the reaction SiH4* + Cl* → SiH3* + HCl* on Ni-terminated δ-Ni2Si(100) (axes b < a < c) precovered with 5.7 Cl per nm² (1.05 nm² cell) was studied in r2SCAN+rVV10//rev-vdW-DF2 (remark: the same calculation in rev-vdW-DF2 missed its lab check on clean surfaces' barriers; the barrier may be too high, as the path starts above the reactants' lowest state), where its E_a relative to separately adsorbed reactants equals 1.84 eV and its change in apparent activation energy relative to the clean surface, both measured from the gas phase equals 1.22 eV.

Within optB88-vdW//rev-vdW-DF2, the reaction Cu(hfac)* + H* → Cu* + Hhfac* on Al/Cu-terminated η2-CuAl(001) (axes b < c < a) (Hhfac: hexafluoroacetylacetone (enol), hfac: hexafluoroacetylacetonate) (remark: the same calculation in rev-vdW-DF2 missed its lab check; the saddle is only one stage's, and another may be higher; DFT didn't follow the whole path) is found to have an E_a relative to separately adsorbed reactants of 1.65 eV.

Within r2SCAN+rVV10//rev-vdW-DF2, the reaction RhCl3* + Si* → RhCl2* + SiCl* on Si-terminated MnP-type RhSi(011) (axes b < a < c) precovered with 12.6 Si per nm² (1.58 nm² cell) (remark: the same calculation in rev-vdW-DF2 missed its lab check on clean surfaces' barriers; the surface itself rearranges; the layer rearranges into a higher form than its reference, and a lower one may exist; it may split as it lands; the barrier may be too high, as the path starts above the reactants' lowest state; the search may have missed a lower arrangement of the layer; further bonds break past the saddle) is found to have an E_a relative to separately adsorbed reactants of 2.41 eV.

the reaction of adsorbed NH3 with adsorbed chlorine to form adsorbed NH2 and adsorbed HCl on Si/Ti-terminated C54-TiSi2(131), with cell axes ordered a < b < c was studied in RPBE//rev-vdW-DF2 (remark: freeing the products takes more than this barrier; a reactant or product has no intact minimum), where its E_a relative to separately adsorbed reactants equals 2.35 eV.

Within rev-vdW-DF2, CHCHCCHO* + O* -> CHCHCCO* + OH* on Ir (100) (remark: this method missed its lab check) is found to have an E_a relative to separately adsorbed reactants of 1.47 eV.

Within optB88-vdW//rev-vdW-DF2, the reaction Co(acac)* + H* → Co* + Hacac* on Co/Si-terminated CoSi2(110) (Hacac: acetylacetone (enol), acac: acetylacetonate) (remark: the same calculation in rev-vdW-DF2 missed its lab check; the saddle is only one stage's, and another may be higher; DFT didn't follow the whole path) is found to have an E_a relative to separately adsorbed reactants of 1.51 eV.

Al(CH3)* + H* → Al* + CH4* on the Al-terminated NiAl(100) surface was studied in optB88-vdW//rev-vdW-DF2 (remark: the same calculation in rev-vdW-DF2 missed its lab check), where its E_a relative to separately adsorbed reactants equals 2.03 eV.

Within RPBE//rev-vdW-DF2, the reaction Ru(acac)3* + H* → Ru(acac)2* + Hacac* on Al-terminated RuAl(100) precovered with 11.2 H per nm² (1.61 nm² cell, Hacac: acetylacetone (enol), acac: acetylacetonate) (remark: the barrier may be far too high, as the path may not begin at the reactant's lowest pose; a lower path, on which other bonds change too, may exist; only an estimate, as no saddle converged) is found to have an E_a relative to separately adsorbed reactants of 2.95 eV.

the reaction Ru(Me-amd)2(CO)2* + O* → Ru(CH3NC(CH3)NCH2)(Me-amd)(CO)2* + OH* on Ru(10-15) precovered with 5.9 O per nm² (1.69 nm² cell, Me-amd: N,N'-dimethylacetamidinate) was studied in RPBE//rev-vdW-DF2 (remark: the layer rearranges into a higher form than its reference, and a lower one may exist; the search may have missed a lower arrangement of the layer), where its E_a relative to separately adsorbed reactants equals 1.50 eV.

Within rev-vdW-DF2, the reaction Hf(CH3O)(MeCp)2(CH3)(NH2)* + H* → Hf(CH3O)(MeCp)2(NH2)* + CH4* on Hf/N-terminated HfN(100) (remark: this method missed its lab check; a lower path, on which other bonds change too, may exist; further bonds break past the saddle) is found to have an E_a relative to separately adsorbed reactants of 1.93 eV.

the reaction Cu(P(CH3)3)(Cp)* + H* → Cu(P(CH3)3)* + CpH* on Al/Cu-terminated θ-CuAl2(101) was studied in rev-vdW-DF2 (remark: this method missed its lab check; a bond is so stretched that an adsorbate may be little more than its pieces; only an estimate, as no saddle converged), where its E_a relative to separately adsorbed reactants equals 0.74 eV.

the reaction Rh(acac)(cod)* + O* → Rh(acac)* + cyclo[CH(O)CH2CH2CHCHCH2CH2CH]* on Rh(211) precovered with 7.9 O per nm² (1.78 nm² cell, acac: acetylacetonate, cod: 1,5-cyclooctadiene) was studied in optB88-vdW//rev-vdW-DF2 (remark: the same calculation in rev-vdW-DF2 missed its lab check on clean surfaces' barriers; the surface itself rearranges; the layer rearranges into a higher form than its reference, and a lower one may exist; the barrier may be too high, as the path starts above the reactants' lowest state; the barrier may be too low, as DFT didn't follow the whole path; a lower path may have been missed; DFT didn't follow the whole path), where its E_a relative to separately adsorbed reactants equals 3.26 eV.

the reaction MoCl5* + H* → MoCl4* + HCl* on Mo(321) precovered with 10.8 H per nm² (1.11 nm² cell) was studied in optB88-vdW//rev-vdW-DF2 (remark: the same calculation in rev-vdW-DF2 missed its lab check on clean surfaces' barriers; it may split as it lands; the barrier may be far too high, as the path may not begin at the reactant's lowest pose; the layer rearranges into a higher form than its reference, and a lower one may exist; the path's real top is probably higher; only an estimate, as no saddle converged), where its E_a relative to separately adsorbed reactants equals 1.99 eV.

the step Al(C2H5)3F* + ZrF3* → Al(C2H5)2F* + Zr(C2H5)F3* on ZrAl3(110) (D0_23 structure, Al-terminated) was studied in rev-vdW-DF2 (remark: this method missed its lab check; the path's real top is probably higher; only an estimate, as no saddle converged), where its E_a relative to separately adsorbed reactants equals 0.14 eV.

Within rev-vdW-DF2, the reaction NiCp2* + O* → Ni(Cp)* + cyclo[CH(O)CHCHCHCH]* on Ni(111) (remark: this method missed its lab check; the program warned about an electronic state; the path may rise further; a lower path, on which other bonds change too, may exist; only an estimate, as no saddle converged) is found to have an E_a relative to separately adsorbed reactants of 0.30 eV.

the elementary step Pt(acac)2* + H* → Pt(acac)* + acacH* over Pt(111) (Hacac: acetylacetone (enol), acac: acetylacetonate) was studied in r2SCAN+rVV10//rev-vdW-DF2 (remark: the same calculation in rev-vdW-DF2 missed its lab check; the saddle is only one stage's, and another may be higher; DFT didn't follow the whole path), where its E_a relative to separately adsorbed reactants equals 1.47 eV.

Within rev-vdW-DF2, the reaction Ru(Me-amd)2(CO)2* + H* → Ru(Me-amd)(CO)2* + HMe-amd* on Ru/Si-terminated CsCl-type RuSi(110) (HMe-amd: N,N'-dimethylacetamidine, Me-amd: N,N'-dimethylacetamidinate) (remark: this method missed its lab check; the saddle is only one stage's, and another may be higher; the barrier may be far too high, as the path may not begin at the reactant's lowest pose; DFT didn't follow the whole path) is found to have an E_a relative to separately adsorbed reactants of 0.72 eV.

the surface reaction Ni(tmeda)Cl2(a) + Al(C2H5)2(a) → Ni(tmeda)Cl(a) + Al(C2H5)2Cl(a) on a slab of Al-terminated Ni2Al3(10-11) (tmeda: tetramethylethylenediamine) was studied in r2SCAN+rVV10//rev-vdW-DF2 (remark: the same calculation in rev-vdW-DF2 missed its lab check), where its E_a relative to separately adsorbed reactants equals 0.70 eV.

the reaction ZrF4* + SiI3* → ZrF3* + SiFI3* on Si-terminated ZrSi2(021) (axes c < a < b) was studied in rev-vdW-DF2 (remark: this method missed its lab check; further bonds break past the saddle; the top lies below the separated reactants or products), where its E_a relative to separately adsorbed reactants equals 0.86 eV.

the Ti(CH3)Cl3* + AlCl2* → Ti(CH3)Cl2* + AlCl3* step on the (110) surface of Al3Ti with Al termination was studied in RPBE//rev-vdW-DF2, where its E_a relative to separately adsorbed reactants equals 0.42 eV.

Within RPBE//rev-vdW-DF2, the reaction TiF4* + SiH3* → TiF3* + SiH3F* on Si/Ti-terminated Ti5Si3(0001) (remark: the program warned about an electronic state; only an estimate, as no saddle converged) is found to have an E_a relative to separately adsorbed reactants of 0.64 eV.

Within r2SCAN+rVV10//rev-vdW-DF2, the ScBr3* + H* → ScBr2* + HBr* step on the (111) surface of Al3Sc, Al/Sc-terminated and precovered with 10.3 H per nm² (1.16 nm² cell) (remark: the same calculation in rev-vdW-DF2 missed its lab check on clean surfaces' barriers; the layer rearranges into a higher form than its reference, and a lower one may exist; the path's real top is probably higher; only an estimate, as no saddle converged) is found to have an E_a relative to separately adsorbed reactants of 2.51 eV.

Within r2SCAN+rVV10//rev-vdW-DF2, the reaction of adsorbed MoF5 with adsorbed H to form adsorbed MoF4 and adsorbed HF on the Si-terminated (110) facet of Mo5Si3 (remark: the same calculation in rev-vdW-DF2 missed its lab check; a much lower path may exist) is found to have an E_a relative to separately adsorbed reactants of 2.60 eV.

Within rev-vdW-DF2, the reaction Si3H8* + Br* → SiH3SiH2SiH2* + HBr* on Si-terminated tetragonal WSi2(112) precovered with 6.4 Br per nm² (1.24 nm² cell) (remark: this method missed its lab check on clean surfaces' barriers; the surface itself rearranges; the layer rearranges into a higher form than its reference, and a lower one may exist; the layer has a lower arrangement that the search missed; the barrier may be too high, as the path starts above the reactants' lowest state) is found to have an E_a relative to separately adsorbed reactants of 2.25 eV.

the reaction Si2H6* + F* → SiH3SiH2* + HF* on Mo/Si-terminated tetragonal MoSi2(110) was studied in RPBE//rev-vdW-DF2 (remark: an adsorbate has partly split), where its E_a relative to separately adsorbed reactants equals 1.12 eV.

Within r2SCAN+rVV10//rev-vdW-DF2, the reaction NH3* + Br* → NH2* + HBr* on Si-terminated HfSi(210) (axes b < c < a) (remark: the same calculation in rev-vdW-DF2 missed its lab check; a lower path, on which other bonds change too, may exist) is found to have an E_a relative to separately adsorbed reactants of 2.29 eV.